DFT results

ZrO2 (zirconium oxide) (No. 62) was studied in r2SCAN, where its shear elastic modulus equals 46 GPa and its Young's modulus equals 117 GPa. When ZrO2 (monoclinic, P21/c) is measured, the shear modulus is 96 GPa (polycrystal, 298 K). When ZrO2 (phase not stated) is measured, the Young's modulus is 200 GPa (structural ceramic). the yttrium scandium germanide YScGe2 (No. 38) was studied in r²SCAN+rVV10, where its shear elastic modulus equals 62 GPa and its Young's modulus equals 152 GPa. the calcium thallium indium nitride Ca2Tl3InN (No. 160) was studied in r2SCAN, where its shear elastic modulus equals 15 GPa and its Young's modulus equals 41 GPa. the Ni-Zn compound NiZn3 (No. 139) was studied in r2SCAN, where its shear elastic modulus equals 37 GPa and its Young's modulus equals 101 GPa. Within r2SCAN, the V-Al compound VAl4 (No. 12) is found to have a shear elastic modulus of 87 GPa and a Young's modulus of 210 GPa. Within r²SCAN+D4, Bi2OSe2 (No. 129) is found to have a shear elastic modulus of 24 GPa and a Young's modulus of 63 GPa. Sc4Mg11Si (P-6m2) was studied in r2SCAN, where its shear elastic modulus equals 26 GPa and its Young's modulus equals 65 GPa. Within r2SCAN, Cs4Cd6S9 (P-1) is found to have a shear elastic modulus of 10 GPa and a Young's modulus of 25 GPa. double perovskite Ba2InO6Sb was studied in r2SCAN, where its shear elastic modulus equals 90 GPa and its Young's modulus equals 225 GPa. the manganese oxide Mn5O8 (No. 12) was studied in r2SCAN, where its shear elastic modulus equals 59 GPa and its Young's modulus equals 158 GPa. HgS2Se2W2 (No. 166) was studied in r2SCAN, where its shear elastic modulus equals 23 GPa and its Young's modulus equals 58 GPa. the barium iridium oxide Ba3Ir2O9 (No. 166) was studied in r2SCAN, where its shear elastic modulus equals 55 GPa and its Young's modulus equals 140 GPa.